Calculated properties

Within r2SCAN, the orthorhombic Sc3Si (100) surface (Pnma) (10.7 Å slab) is found to have a density of states within about 0.2 eV of the Fermi energy of 1.200 states/eV per atom.

Within AM05, a slab model of the (101) surface of CoFe4Si (thickness ≈ 11 Å, indices referred to the ordered cell, Os substituted for the outermost Fe) is found to have a density of states within about 0.2 eV of the Fermi energy of 1.060 states/eV per atom, a spin polarization around the Fermi energy of 5.66 % and a largest on-site spin moment of 2.651 μB.

The (110) surface of CrFeSb4 (P2/m) (8.3 Å film) was studied in r2SCAN, where its density of states within about 0.2 eV of the Fermi energy equals 0.266 states/eV per atom, its spin polarization around the Fermi energy equals 7.71 % and its largest on-site spin moment equals 3.638 μB.

orthorhombic AlAsInSb (Pmmn) was studied in HSE06, where its density of states within about 0.2 eV of the Fermi energy equals 0.334 states/eV per atom.

Within HSE06, the tetragonal Co2MgNb (110) surface (P4/mmm) (4.3 Å slab) is found to have a density of states within about 0.2 eV of the Fermi energy of 0.560 states/eV per atom, a spin polarization around the Fermi energy of -14.16 % and a largest on-site spin moment of 1.574 μB.

Within r2SCAN, the orthorhombic AuGa2InLa (100) surface (Imm2) (8.7 Å slab) is found to have a density of states within about 0.2 eV of the Fermi energy of 0.592 states/eV per atom.

the rhombohedral Al4CoRhRu2 (11-20) surface (R3m) (10.4 Å slab) was studied in LDA, where its density of states within about 0.2 eV of the Fermi energy equals 0.720 states/eV per atom.

orthorhombic NbRu5 (Cmmm) was studied in vdW-DF3-opt1, where its density of states within about 0.2 eV of the Fermi energy equals 1.058 states/eV per atom.

the tetragonal AuLaN (100) surface (P4/nmm) (9.1 Å slab) was studied in PBEsol, where its density of states within about 0.2 eV of the Fermi energy equals 0.243 states/eV per atom.

The (11-20) surface of V2CGe (P63/mmc) (7.4 Å film) was studied in r2SCAN+D3(BJ)-ATM, where its density of states within about 0.2 eV of the Fermi energy equals 0.717 states/eV per atom.

Within PBEsol, the (001) surface of Fe5Ni6Ge (Immm) (5.2 Å film) is found to have a density of states within about 0.2 eV of the Fermi energy of 0.988 states/eV per atom and a largest on-site spin moment of 3.029 μB.

Within r2SCAN, the cubic AlMoTiW (110) surface (F-43m) (8.8 Å slab) is found to have a density of states within about 0.2 eV of the Fermi energy of 0.641 states/eV per atom.